| Formula | Symmetry | System | Functional | Remark | Result | measured |
|---|---|---|---|---|---|---|
| In15RhGe16Te48 | P312 | - | r²SCAN+rVV10 | - | net magnetic moment 0.00 μB/atom | - |
| Ho$_{4}$Se$_{3}$ | #166 | - | r²SCAN+rVV10 | - | bulk modulus 77 GPa | - |
| Ti$_{5}$Sn$_{3}$ (10-12) surface | #193 | - | r²SCAN | - | work function 4.28 eV | - |
| tristrontium tungstate (11-23) surface | #148 | - | r²SCAN | may be polar | surface energy 0.99 J/m2 | - |
| CaCrO4 | I41/amd | - | r²SCAN+rVV10 | - | formation energy -2.56 eV/atom | formation enthalpy -1379 kJ/mol (298.15 K) |
| V$_{2}$GeC (10-10) surface | #194 | - | r²SCAN | - | work function 4.05 eV | - |
| In2V2O7 | C2/m | - | HSE | - | largest atomic moment 0.76 μB; magnetisation 0.16 T | - |
| Gd3BiTa12O36 | Cm | - | r²SCAN | the magnetic order is undecided | net magnetic moment 0.13 μB/atom | - |
| PbZrO3 | Amm2 | - | HSE | - | least vertical distance from the electrons' band to the next, near its edge, in HSE06, up to 5 eV 1.50 eV | - |
| ErAgSb$_{2}$ | #129 | - | r²SCAN+rVV10 | - | volume 23.7 Å³/atom | - |
| SrAgP | #194 | neutral silver monovacancy, under silver-rich conditions | r²SCAN | - | formation energy 0.00 eV | - |
| ZrNb$_{2}$C$_{3}$ | #71 | - | r²SCAN | - | elongation of the equilibrium shape 1.01; flatness of the equilibrium shape 1; share of the equilibrium shape on its main form of face 67 %; mean surface energy of the equilibrium shape 1.60 J/m²; formation energy of a 5 nm particle -0.591 eV per atom; sphericity of the equilibrium shape 0.81 | - |
| Hf$_{5}$TaC$_{4}$ | #12 | N in dilute solid solution | DFT-LDA | - | heat of solution of N on C's site -4.10 eV; heat of solution of N on C's site at saturation 0.15 eV; change of volume by one atom of N on C's site -1.7 Å³ | - |
| beta-CrPO4 | Cmcm | - | r²SCAN+U+rVV10 | - | bulk modulus 138 GPa | - |
| Ba$_{2}$LaBiO$_{6}$ (0 1 0) surface | #12 | - | r²SCAN+rVV10 | - | surface energy 1.07 J/m2 | - |
| RaV$_{2}$O$_{6}$ | #62 | - | r²SCAN | - | density 5.47 g/cm³; energy above competing phases 46 meV/atom; cohesive energy 5.87 eV/atom | - |
| MgPdSi | #194 | - | r²SCAN | - | density 5.54 g/cm³; energy above competing phases 119 meV/atom; cohesive energy 3.94 eV/atom; states at Fermi level 0.30 per eV per atom | - |
| Cu$_{16}$Cd$_{8}$GeSi$_{7}$Se$_{24}$S$_{8}$ | #8 | - | r²SCANh | - | calculated band gap with spin-orbit coupling 1.47 eV; density 5.21 g/cm³; energy above competing phases 6 meV/atom | - |
| Ag$_{2}$MgSnSe$_{4}$ | #82 | - | HSE | - | calculated band gap 1.30 eV | - |
| Zr$_{2}$PdSb$_{3}$ | #115 | - | DFT-LDA | - | net magnetic moment 0.00 μB/atom | - |
| KNaNdTaO$_{5}$ | #129 | - | HSE | - | formation energy -2.81 eV/atom | - |
| Mg$_{2}$CdO$_{3}$ | #36 | - | HSE | - | calculated least direct gap 3.55 eV; density 4.42 g/cm³; energy above competing phases 62 meV/atom | - |
| TlSbTe2 | R-3m | (21-34) surface | r²SCAN | - | surface energy 0.21 J/m2 | - |
| YRh$_{5}$ | #191 | - | r²SCAN | - | bulk modulus 198 GPa | - |
| CsSnS3 | P-1 | - | the study of doping limits (r²SCAN+rVV10, against HSE06's band edges) | - | n-type doping limit below the conduction-band bottom 0.21 eV | - |
| BiSc$_{3}$(BO$_{3}$)$_{4}$ | #155 | - | r²SCAN+rVV10, harmonic | - | lowest optical phonon at Γ (negative if imaginary) by r2SCAN -63 cm⁻¹; highest phonon at Γ without the LO shift by r2SCAN 1276 cm⁻¹; lowest phonon among the waves that double the cell (negative if imaginary) by r2SCAN 44 cm⁻¹; most imaginary phonon (negative, or 0 if there is none) by r2SCAN -63 cm⁻¹; top of the phonon spectrum by r2SCAN 1406 cm⁻¹ | - |
| Ga$_{3}$Ru(NO$_{2}$)$_{4}$(NO$_{3}$)$_{16}$ (0 1 0) surface | #5 | - | r²SCAN+rVV10 | may be polar | surface energy 0.22 J/m2 | - |
| B$_{2}$CS | #122 | hydrogen interstitial | r²SCAN+rVV10, against HSE06's band edges | - | defect's deepest level, from the nearer band edge 0.70 eV; defect's donor level, below the conduction-band bottom 0.70 eV; defect's acceptor level, above the valence-band top 1.51 eV; formation energy of interstitial H⁺ at the valence-band top 1.68 eV | - |
| InSiSe$_{3}$ | #162 | - | HSE | - | calculated least direct gap 1.98 eV; calculated band gap with spin-orbit coupling 1.46 eV | - |
| Ta$_{5}$Sb$_{4}$ (1 1 0) surface | #87 | - | r²SCAN | - | adsorption energy of whole H2 in r2SCAN -0.42 eV | - |
| Na$_{2}$MgHfO$_{4}$ | #10 | - | r²SCAN | - | shear modulus 76 GPa; Young's modulus 185 GPa | - |
| PbSn (3 1 1) surface | #216 | - | r²SCAN+rVV10 | - | surface energy 0.60 J/m2 | - |